Simulation summary

Crystal	Space group	Case	Theory	Result
Sr5Bi2O2	P4/mmm	-	phonons at Γ and the response to a field (r2SCAN)	static dielectric constant used in AMSET 19.4; effective POP energy 24 meV
ordered Ta0.5Nb0.5O2	#12	-	r2SCAN	E_f -2.83 eV atom⁻¹
Ti3GeN2	#194	(10-10) facet	r2SCAN	surface energy γ 1.60 J m-2
WC-type HfS	-	-	PBEsol	calculated energy band gap 0.00 eV